{"compound": "the reaction Ru(Me-amd)2(CO)2* → Ru(CH3NC(CH3)NCH2)(Me-amd)(CO)2* + H* on Ru(0001) precovered with 4.4 C2H5 per nm²", "system": "1.59 nm² cell, Me-amd: N,N'-dimethylacetamidinate", "method": "rev-vdW-DF2", "remark": "this method missed its lab check on clean surfaces' barriers; the layer rearranges into a higher form than its reference, and a lower one may exist; the search may have missed a lower arrangement of the layer; it binds differently on the clean surface", "energy of the transition state less that on the clean surface, both relative to the gas [eV]": 2.88}
{"compound": "the reaction MoHCp(CO)3* → MoH(CO)3* + (Cp)* on Mo(110) precovered with 11.4 O per nm²", "system": "1.75 nm² cell", "method": "r2SCAN+rVV10//rev-vdW-DF2", "remark": "the same calculation in rev-vdW-DF2 missed its lab check on clean surfaces' barriers; the layer has a lower arrangement that the search missed; the barrier may be far too high, as the path may not begin at the reactant's lowest pose; the layer rearranges into a higher form than its reference, and a lower one may exist; DFT didn't follow the whole path; the clean surface's value is doubtful", "energy of the transition state less that on the clean surface, both relative to the gas [eV]": 4.42}